Sr2EuNbO6 (P21/c) was studied in r2SCAN, where its mean Bader charge on strontium atoms equals 1.62 e, its mean Bader charge on europium atoms equals 2.05 e, its mean Bader charge on niobium atoms equals 2.86 e and its mean Bader charge on oxygen atoms equals -1.36 e. Within r2SCAN+U, CaCu3Ga2Ru2O12 (C2/m) is found to have a mean Bader charge on calcium atoms of 1.62 e, a mean Bader charge on copper atoms of 1.22 e, a mean Bader charge on gallium atoms of 2.03 e, a mean Bader charge on ruthenium atoms of 2.09 e and a mean Bader charge on oxygen atoms of -1.13 e. Li4MnTiO6 (C2) was studied in r2SCAN+U, where its mean Bader charge on lithium atoms equals 0.90 e, its mean Bader charge on manganese atoms equals 1.97 e, its mean Bader charge on titanium atoms equals 2.35 e and its mean Bader charge on oxygen atoms equals -1.32 e. CaPd3Au (Imma) was studied in r2SCAN, where its mean Bader charge on calcium atoms equals 1.44 e, its mean Bader charge on palladium atoms equals -0.31 e and its mean Bader charge on gold atoms equals -0.52 e. Within r2SCAN+rVV10, YAuSnTe3 (P21/m) is found to have a mean Bader charge on yttrium atoms of 1.82 e, a mean Bader charge on gold atoms of -0.35 e, a mean Bader charge on tin atoms of 0.82 e and a mean Bader charge on tellurium atoms of -0.76 e. CsSn2VBr8 (P-1) was studied in r2SCAN+U+rVV10, where its mean Bader charge on cesium atoms equals 0.86 e, its mean Bader charge on tin atoms equals 1.19 e, its mean Bader charge on vanadium atoms equals 1.62 e and its mean Bader charge on bromine atoms equals -0.61 e. Within r2SCAN, Ce4PuS10 (I4/m) is found to have a mean Bader charge on cerium atoms of 1.99 e, a mean Bader charge on plutonium atoms of 2.01 e and a mean Bader charge on sulfur atoms of -1.00 e. TlNdS2 (R-3m) was studied in r2SCAN+rVV10, where its mean Bader charge on thallium atoms equals 0.61 e, its mean Bader charge on neodymium atoms equals 1.94 e and its mean Bader charge on sulfur atoms equals -1.27 e. Within r2SCAN+rVV10, Ba4RhAu (C2/c) is found to have a mean Bader charge on barium atoms of 0.81 e, a mean Bader charge on rhodium atoms of -1.81 e and a mean Bader charge on gold atoms of -1.42 e. Zr3Ir (I-42m) was studied in r2SCAN, where its mean Bader charge on zirconium atoms equals 0.92 e and its mean Bader charge on iridium atoms equals -2.75 e. Within r2SCAN, Ca2NiSn6 (Amm2) is found to have a mean Bader charge on calcium atoms of 1.39 e, a mean Bader charge on nickel atoms of -0.63 e and a mean Bader charge on tin atoms of -0.36 e. Pr2HfS5 (Pnma) was studied in r2SCAN, where its mean Bader charge on praseodymium atoms equals 1.97 e, its mean Bader charge on hafnium atoms equals 2.26 e and its mean Bader charge on sulfur atoms equals -1.24 e. Within r2SCAN, Mg3Pd4As (R-3m) is found to have a mean Bader charge on magnesium atoms of 1.60 e, a mean Bader charge on palladium atoms of -1.12 e and a mean Bader charge on arsenic atoms of -0.30 e. Within r2SCAN, Ca6N3Br2Cl (P-3m1) is found to have a mean Bader charge on calcium atoms of 1.44 e, a mean Bader charge on nitrogen atoms of -2.03 e, a mean Bader charge on bromine atoms of -0.85 e and a mean Bader charge on chlorine atoms of -0.87 e. Within r2SCAN+rVV10, C16H20BrN (P21) is found to have a mean Bader charge on carbon atoms of 0.06 e, a mean Bader charge on hydrogen atoms of 0.02 e, a mean Bader charge on nitrogen atoms of -1.25 e and a mean Bader charge on bromine atoms of -0.11 e. NiPtCuZn (F-43m) was studied in r2SCAN, where its mean Bader charge on nickel atoms equals 0.09 e, its mean Bader charge on platinum atoms equals -0.83 e, its mean Bader charge on copper atoms equals 0.22 e and its mean Bader charge on zinc atoms equals 0.52 e.